Pca2₁ HfO₂ with 6.25% Gd on cation sites, compensated by vacancies on 1.56% of O sites (uniform cation-plane-crossing switching path through Pbcm (oxygen crosses), (001) film, ε_biax = 0%, one quasirandom Hf₃₀Gd₂O₆₃ cell) was studied in r²SCAN (remark: the same calculation in r2SCAN+rVV10 missed its lab check; real films switch at far lower fields), where its intrinsic coercive field from the path's steepest slope (forward) equals 19.2 MV/cm and its intrinsic coercive field from the path's steepest slope (backward) equals 19.1 MV/cm. Within r²SCAN+rVV10, Ce-doped polar orthorhombic ZrO₂ (Pca2₁) with Ce on 12.5% of cation sites ((111) thin film, in-plane biaxial strain -2%, one Zr₂₈Ce₄O₆₄ quasirandom supercell, homogeneous ferroelectric switching along the polar/spacer layer-exchange path) (remark: this method missed its lab check; real films switch at far lower fields) is found to have an intrinsic coercive field from the path's steepest slope (forward) of 5.3 MV/cm and an intrinsic coercive field from the path's steepest slope (backward) of 5.3 MV/cm. polar o-ZrO₂ co-doped on the cation sublattice with Sr (6.25%) and Nb (12.5%) (unstressed, a single quasi-random Zr₂₆Nb₄Sr₂O₆₄ supercell, uniform P reversal in which polar and spacer layers trade places) was studied in r²SCAN+rVV10 (remark: this method missed its lab check; real films switch at far lower fields), where its intrinsic coercive field from the path's steepest slope (forward) equals 5.8 MV/cm and its intrinsic coercive field from the path's steepest slope (backward) equals 6.6 MV/cm. Within DFT-LDA, Pca2₁ HfO₂ with 6.25% La on cation sites, compensated by vacancies on 1.56% of O sites ((111) thin film, in-plane biaxial strain -3%, one Hf₃₀La₂O₆₃ quasirandom supercell, homogeneous ferroelectric switching along the polar/spacer layer-exchange path) (remark: the same calculation in r2SCAN+rVV10 missed its lab check; real films switch at far lower fields) is found to have an intrinsic coercive field from the path's steepest slope (forward) of 9.1 MV/cm and an intrinsic coercive field from the path's steepest slope (backward) of 6.6 MV/cm. Within r²SCAN, polar o-ZrO₂ co-doped on the cation sublattice with Zn (6.25%) and Mo (6.25%) (zero stress, one Zr₂₈Zn₂Mo₂O₆₄ SQS supercell, coherent switching path through the t-phase) (remark: the same calculation in r2SCAN+rVV10 missed its lab check; probably an upper bound; the tetragonal structure is distorted; real films switch at far lower fields) is found to have an intrinsic coercive field from the path's steepest slope (forward) of 6.1 MV/cm and an intrinsic coercive field from the path's steepest slope (backward) of 5.5 MV/cm. the polar o-phase of ZrO₂ (Pca2₁) ((011) film, +2% biaxial strain, homogeneous switching via Pbcm with O crossing the cation planes) was studied in GGA-PBEsol (remark: the same calculation in r2SCAN+rVV10 missed its lab check; real films switch at far lower fields), where its intrinsic coercive field from the path's steepest slope (forward) equals 13.7 MV/cm and its intrinsic coercive field from the path's steepest slope (backward) equals 13.7 MV/cm. Within DFT-LDA, polar o-HfO₂ co-doped on the cation sublattice with Si (3.12%) and Ce (3.12%) (unstressed, a single quasi-random Hf₃₀SiCeO₆₄ supercell, uniform P reversal in which polar and spacer layers trade places) (remark: the same calculation in r2SCAN+rVV10 missed its lab check; another path to the same state is lower; real films switch at far lower fields) is found to have an intrinsic coercive field from the path's steepest slope (forward) of 17.5 MV/cm and an intrinsic coercive field from the path's steepest slope (backward) of 17.7 MV/cm. polar orthorhombic (Pca21) Hf0.5Zr0.5O2 with Y on 12.5% of the cation sites and W on 6.25% of the cation sites (stress-free, one quasi-random Hf13Zr13Y4W2O64 cell, uniform polarization reversal through the tetragonal structure) was studied in r²SCAN (remark: the same calculation in r2SCAN+rVV10 missed its lab check; real films switch at far lower fields), where its intrinsic coercive field from the path's steepest slope (forward) equals 9.8 MV/cm and its intrinsic coercive field from the path's steepest slope (backward) equals 7.6 MV/cm. Within r²SCAN, wurtzite AlN co-doped with Ga (12.5% of cation sites) and La (12.5% of cation sites) (cell relaxed to zero stress, single Al₃₆Ga₆La₆N₄₈ SQS, all units switched together via the layered hexagonal phase) (remark: the same calculation in r2SCAN+rVV10 missed its lab check; real films switch at far lower fields) is found to have an intrinsic coercive field from the path's steepest slope (forward) of 32.1 MV/cm and an intrinsic coercive field from the path's steepest slope (backward) of 32.2 MV/cm. polar o-ZrO₂ co-doped on the cation sublattice with Al (6.25%) and W (3.12%) (zero pressure, single Zr₂₉Al₂WO₆₄ SQS realization, uniform (no nucleation or domain walls) switching via Pbcm with through-plane O displacement past the cations) was studied in r²SCAN+rVV10 (remark: this method missed its lab check; real films switch at far lower fields), where its intrinsic coercive field from the path's steepest slope (forward) equals 12.3 MV/cm and its intrinsic coercive field from the path's steepest slope (backward) equals 12.7 MV/cm. wurtzite ZnO with Li on 4.17% of the cation sites and Y on 4.17% of the cation sites (stress-free, one quasi-random Zn44Li2Y2O48 cell, uniform polarization reversal through the layered hexagonal structure) was studied in r²SCAN (remark: the same calculation in r2SCAN+rVV10 missed its lab check; real films switch at far lower fields), where its intrinsic coercive field from the path's steepest slope (forward) equals 15.3 MV/cm and its intrinsic coercive field from the path's steepest slope (backward) equals 15.6 MV/cm. Ti-doped polar orthorhombic Hf₀.₂₅Zr₀.₇₅O₂ (Pca2₁) with Ti on 6.25% of cation sites (zero stress, one Zr₂₃Hf₇Ti₂O₆₄ SQS supercell, coherent switching path through the t-phase) was studied in r²SCAN (remark: the same calculation in r2SCAN+rVV10 missed its lab check; real films switch at far lower fields), where its intrinsic coercive field from the path's steepest slope (forward) equals 9.3 MV/cm and its intrinsic coercive field from the path's steepest slope (backward) equals 11.4 MV/cm. Within r²SCAN+rVV10, Pca2₁ ZrO₂ with 6.25% Lu on cation sites, compensated by vacancies on 1.56% of O sites (uniform cation-plane-crossing switching path through Pbcm (oxygen crosses), (111) film, ε_biax = +2%, one quasirandom Zr₃₀Lu₂O₆₃ cell) (remark: this method missed its lab check; real films switch at far lower fields) is found to have an intrinsic coercive field from the path's steepest slope (forward) of 15.3 MV/cm and an intrinsic coercive field from the path's steepest slope (backward) of 15.5 MV/cm. Ti-doped polar orthorhombic HfO₂ (Pca2₁) with Ti on 12.5% of cation sites (uniform switching through the tetragonal structure, (001) film, ε_biax = -2%, one quasirandom Hf₂₈Ti₄O₆₄ cell) was studied in GGA-PBEsol (remark: the same calculation in r2SCAN+rVV10 missed its lab check; the tetragonal structure is distorted; real films switch at far lower fields), where its intrinsic coercive field from the path's steepest slope (forward) equals 16.1 MV/cm and its intrinsic coercive field from the path's steepest slope (backward) equals 26.9 MV/cm. polar orthorhombic (Pca21) HfO2 with Ti on 6.25% of the cation sites ((111) film at -2% biaxial strain, one quasi-random Hf30Ti2O64 cell, uniform polarization reversal with the polar and spacer layers swapping roles) was studied in DFT-LDA (remark: the same calculation in r2SCAN+rVV10 missed its lab check; real films switch at far lower fields), where its intrinsic coercive field from the path's steepest slope (forward) equals 15.8 MV/cm and its intrinsic coercive field from the path's steepest slope (backward) equals 16.2 MV/cm. wurtzite AlN with In on 12.5% of the cation sites and Y on 12.5% of the cation sites (stress-free, one quasi-random Al36In6Y6N48 cell, uniform polarization reversal through the layered hexagonal structure) was studied in GGA-PBEsol (remark: the same calculation in r2SCAN+rVV10 missed its lab check; real films switch at far lower fields), where its intrinsic coercive field from the path's steepest slope (forward) equals 25.4 MV/cm and its intrinsic coercive field from the path's steepest slope (backward) equals 25.2 MV/cm. polar orthorhombic (Pca21) HfO2 with La on 3.12% of the cation sites and H on 1.56% of the anion sites (stress-free, one quasi-random Hf31LaO63H cell, uniform polarization reversal through the tetragonal structure) was studied in r²SCAN (remark: the same calculation in r2SCAN+rVV10 missed its lab check; real films switch at far lower fields), where its intrinsic coercive field from the path's steepest slope (forward) equals 18.5 MV/cm and its intrinsic coercive field from the path's steepest slope (backward) equals 16.6 MV/cm. Within r²SCAN+rVV10, polar o-HfO₂ co-doped on the cation sublattice with Sr (6.25%) and W (6.25%) (unstressed, a single quasi-random Hf₂₈Sr₂W₂O₆₄ supercell, uniform P reversal in which polar and spacer layers trade places) (remark: this method missed its lab check; another path to the same state is lower; real films switch at far lower fields) is found to have an intrinsic coercive field from the path's steepest slope (forward) of 8.3 MV/cm and an intrinsic coercive field from the path's steepest slope (backward) of 11.4 MV/cm. Within r²SCAN, Pca2₁ HfO₂ with 6.25% Y on cation sites, compensated by vacancies on 1.56% of O sites ((111) thin film, in-plane biaxial strain +1%, one Hf₃₀Y₂O₆₃ quasirandom supercell, homogeneous ferroelectric switching along the polar/spacer layer-exchange path) (remark: the same calculation in r2SCAN+rVV10 missed its lab check; another path to the same state is lower; real films switch at far lower fields) is found to have an intrinsic coercive field from the path's steepest slope (forward) of 13.9 MV/cm and an intrinsic coercive field from the path's steepest slope (backward) of 12.2 MV/cm. Within r²SCAN+rVV10, Se-substituted polar orthorhombic HfO₂ (Pca2_1) with Se on 1.56% of the anion sites (stress-free Hf₃₂O₆₃Se supercell, uniform polarization switching through the Pbcm phase, oxygen passing through the cation planes) (remark: this method missed its lab check; real films switch at far lower fields) is found to have an intrinsic coercive field from the path's steepest slope (forward) of 15.5 MV/cm and an intrinsic coercive field from the path's steepest slope (backward) of 15.5 MV/cm. Pca2₁ HfO₂ with 6.25% Sc on cation sites, compensated by vacancies on 1.56% of O sites (uniform switching through the tetragonal structure, (111) film, ε_biax = +2%, one quasirandom Hf₃₀Sc₂O₆₃ cell) was studied in r²SCAN (remark: the same calculation in r2SCAN+rVV10 missed its lab check; real films switch at far lower fields), where its intrinsic coercive field from the path's steepest slope (forward) equals 10.3 MV/cm and its intrinsic coercive field from the path's steepest slope (backward) equals 11.7 MV/cm. Within DFT-LDA, Pca2₁ Hf₀.₅Zr₀.₅O₂ with 12.5% Ga on cation sites, compensated by vacancies on 3.12% of O sites (uniform cation-plane-crossing switching path through Pbcm (oxygen crosses), (111) film, ε_biax = 0%, one quasirandom Hf₁₄Zr₁₄Ga₄O₆₂ cell) (remark: the same calculation in r2SCAN+rVV10 missed its lab check; includes an atom's hop to another site; real films switch at far lower fields) is found to have an intrinsic coercive field from the path's steepest slope (forward) of 15.7 MV/cm and an intrinsic coercive field from the path's steepest slope (backward) of 13.1 MV/cm. Pca21-phase Hf₀.₅Zr₀.₅O₂ doped with 3.12% La and 3.12% Gd (cation-site basis) and containing 1.56% compensating O vacancies (O-site basis) (unstressed, a single quasi-random Hf₁₅Zr₁₅LaGdO₆₃ supercell, uniform P reversal in which polar and spacer layers trade places) was studied in r²SCAN+rVV10 (remark: this method missed its lab check; real films switch at far lower fields), where its intrinsic coercive field from the path's steepest slope (forward) equals 10.3 MV/cm and its intrinsic coercive field from the path's steepest slope (backward) equals 10.2 MV/cm. polar o-Hf₀.₅Zr₀.₅O₂ co-doped with cation-site Sc (6.25%) and anion-site Cl (3.12%) (zero pressure, single Hf₁₅Zr₁₅Sc₂O₆₂Cl₂ SQS realization, uniform (no nucleation or domain walls) switching via Pbcm with through-plane O displacement past the cations) was studied in r²SCAN (remark: the same calculation in r2SCAN+rVV10 missed its lab check; real films switch at far lower fields), where its intrinsic coercive field from the path's steepest slope (forward) equals 14.7 MV/cm and its intrinsic coercive field from the path's steepest slope (backward) equals 14.2 MV/cm.